YPt3Be2 (P6/mmm, hexagonal) by PBE → net magnetic moment μ 0.0 μ_B/atom
SrMnN2 (I-42d, tetragonal) by r²SCAN → net magnetic moment μ 0.8 μ_B/atom
CaY2Pt (Pnma, orthorhombic) by PBE → net magnetic moment μ 0.0 μ_B/atom
YTi2Si2 (I4/mmm, tetragonal) by PBE → net magnetic moment μ 0.0 μ_B/atom